DFT results

Within r2SCAN, the (100) surface of HfO2 [P42/nmc] (3.6 Å film) is found to have an electron affinity (EA) of 1.96 eV. When HfO2 (phase not stated) is measured, the electron affinity is 2.5 eV.
A neutral Ga vacancy (site 3 of 3) in Ga3AlO6 [R3] (40-atom cell, from the pure elements) was studied in r2SCAN, where its defect formation enthalpy ΔHf equals 9.66 eV.